- As1 In2 Sb1 in No. 156, at 1.5 GPa: PBEsol minimum optical phonon frequency ω_min at the Γ point (imaginary modes negative) 28.43 cm^-1
- HfZrS2Se2, sheet, +1% biaxial strain in its plane: PBE minimum optical phonon frequency ω_min at the Γ point (imaginary modes negative) 52.91 cm^-1
- Al4 As3 P1 in No. 160: GFN1-xTB (tight binding) minimum optical phonon frequency ω_min at the Γ point (imaginary modes negative) 40.11 cm^-1
- Al1 In1 N2 in No. 166: MACE-MPA-0 (machine-learned potential) minimum optical phonon frequency ω_min at the Γ point (imaginary modes negative) 155.9 cm^-1
- Cd4 S2 Se1 Te1 in No. 8: Stillinger-Weber (force field) minimum optical phonon frequency ω_min at the Γ point (imaginary modes negative) 69.99 cm^-1
- Cd1 Hg1 S2 in No. 156, -3.6% equibiaxial strain in (101̄0): PBE minimum optical phonon frequency ω_min at the Γ point (imaginary modes negative) 29.27 cm^-1
- niobium phosphide in No. 109: PET-OMAD-S+D3(BJ) (machine-learned potential) minimum optical phonon frequency ω_min at the Γ point (imaginary modes negative) 179.1 cm^-1
- As1 In2 P1 in No. 156: LDA minimum optical phonon frequency ω_min at the Γ point (imaginary modes negative) 43.67 cm^-1